DFT results

Formula & System & Functional & Remark & Result \\
\hline
amorphous In-Ga-Zn-O (In:Ga:Zn = 2:2:1) & Ga atom (neighbours O at 1.84, 1.86, 1.88, 2.00 and 2.24 Å; nearest metal In at 2.83 Å), defect-free quenched configuration #1 & DFT-r2SCAN & not checked against measurements; a learned potential made the glass & ΔE$_{B}$(Ga 1s, initial state) with respect to the pristine-film Ga average -0.04 eV \\
amorphous In-Ga oxide (In:Ga = 1:5) & Ga atom (bonded to 5 O; 3.21 Å from the defect) at interstitial H (charge -1; as a hydroxyl; nearest metals Ga at 2.3 Å, Ga at 2.4 Å, In at 2.6 Å, Ga at 2.8 Å and Ga at 3.0 Å) & DFT-r2SCAN & not checked against measurements; a learned potential made the glass; metals trap two of the electrons, and in HSE06 such forms are almost never as stable as charge +1; without the cell's charged background, about 0.2 eV higher per unit of positive charge; with the core hole its sign may differ & ΔE$_{B}$(Ga 1s, initial state) with respect to the pristine-film Ga average -0.10 eV; initial-state ΔBE(Ga 1s) vs. the same atom without the defect -0.31 eV \\
amorphous In-Ga-Zn oxide (In:Ga:Zn = 1:3:2) & Ga atom (bonded to 4 O; 2.73 Å from the defect) at interstitial H (charge +1; as a hydroxyl; nearest metals Ga at 2.4 Å, Ga at 2.5 Å, Ga at 2.5 Å, Ga at 2.7 Å and In at 3.2 Å) & DFT-r2SCAN & not checked against measurements; a learned potential made the glass; without the cell's charged background, about 0.2 eV higher per unit of positive charge; with the core hole its sign may differ & ΔE$_{B}$(Ga 1s, initial state) with respect to the pristine-film Ga average 0.12 eV; initial-state ΔBE(Ga 1s) vs. the same atom without the defect 0.11 eV \\
amorphous In-Ga-Zn oxide (In:Ga:Zn = 1:1:2) & Ga atom (bonded to 4 O; 3.25 Å from the defect) at an O vacancy (charge 0; the missing O was bonded to 1 Ga and 2 Zn; nearest metals Ga at 1.5 Å, Zn at 1.6 Å, Zn at 1.7 Å, Zn at 3.2 Å and Ga at 3.3 Å) & DFT-r2SCAN & not checked against measurements; a learned potential made the glass; with the core hole its sign may differ & ΔE$_{B}$(Ga 1s, initial state) with respect to the pristine-film Ga average -0.14 eV; initial-state ΔBE(Ga 1s) vs. the same atom without the defect -0.07 eV \\
amorphous In-Ga-Zn oxide (In:Ga:Zn = 10:1:1) & Ga atom (bonded to 4 O; 3.20 Å from the defect) at interstitial H (charge +1; as a hydroxyl; nearest metals In at 2.6 Å, In at 2.6 Å, In at 3.0 Å, In at 3.1 Å and In at 3.2 Å) & DFT-r2SCAN & not checked against measurements; a learned potential made the glass; includes a lasting rearrangement of the glass; without the cell's charged background, about 0.2 eV higher per unit of positive charge; with the core hole its sign may differ & ΔE$_{B}$(Ga 1s, initial state) with respect to the pristine-film Ga average 0.03 eV; initial-state ΔBE(Ga 1s) vs. the same atom without the defect 0.15 eV \\
InGaZnO$_{4}$ (amorphous, low density, 5.24 g/cm³) & Ga atom (bonded to 4 O; 3.41 Å from the defect) at an O vacancy holding two H (charge 0; as two H on metals; the missing O was bonded to 2 In and 2 Zn; nearest metals In at 1.9 Å, In at 2.2 Å, Zn at 2.3 Å, Zn at 2.3 Å and Ga at 3.4 Å) & DFT-r2SCAN & not checked against measurements; a learned potential made the glass; with the core hole its sign may differ & ΔE$_{B}$(Ga 1s, initial state) with respect to the pristine-film Ga average 0.25 eV; initial-state ΔBE(Ga 1s) vs. the same atom without the defect 0.08 eV \\
amorphous In-Ga oxide (In:Ga = 1:1) & Ga atom (bonded to 5 O; to 6 O without the defect; 2.19 Å from the defect) at an O vacancy (charge +2; the missing O was bonded to 1 In and 2 Ga; nearest metals In at 2.1 Å, Ga at 2.2 Å, Ga at 2.3 Å, Ga at 2.7 Å and Ga at 3.2 Å) & DFT-r2SCAN & not checked against measurements; a learned potential made the glass; includes a lasting rearrangement of the glass; without the cell's charged background, about 0.2 eV higher per unit of positive charge; with the core hole its sign may differ & ΔE$_{B}$(Ga 1s, initial state) with respect to the pristine-film Ga average -0.27 eV; initial-state ΔBE(Ga 1s) vs. the same atom without the defect 0.01 eV \\
amorphous In-Ga-Zn-O (In:Ga:Zn = 1:4:1) & Ga atom (bonded to 5 O; 3.55 Å from the defect) at interstitial H (charge -1; as H on metal; nearest metals Ga at 1.6 Å, Ga at 1.7 Å, Ga at 2.9 Å, Ga at 3.1 Å and Ga at 3.2 Å) & DFT-r2SCAN & not checked against measurements; a learned potential made the glass; usually not the lowest form at this charge; without the cell's charged background, about 0.2 eV higher per unit of positive charge; with the core hole its sign may differ & ΔE$_{B}$(Ga 1s, initial state) with respect to the pristine-film Ga average -0.16 eV; initial-state ΔBE(Ga 1s) vs. the same atom without the defect 0.08 eV \\